Computed values

At the scalar-relativistic MP2 level, a pair of neutral Lu and Hg atoms in vacuum (lowest electronic state found, head-on collision, by centre-of-mass energy) (remark: not checked against measurements) shows a distance of closest approach r0 at E = 1 eV of 2.319 Å, a distance of closest approach r0 at E = 3 eV of 2.109 Å, a distance of closest approach r0 at E = 10 eV of 1.825 Å, a distance of closest approach r0 at E = 30 eV of 1.544 Å, a distance of closest approach r0 at E = 100 eV of 1.249 Å and a distance of closest approach r0 at E = 300 eV of 1.004 Å.
At the scalar-relativistic CCSD(T) level, a pair of neutral Fe and Ge atoms in vacuum (lowest electronic state found, head-on collision, by centre-of-mass energy) (remark: not checked against measurements; a point of its curve is missing) shows a distance of closest approach r0 at E = 100 eV of 0.996 Å.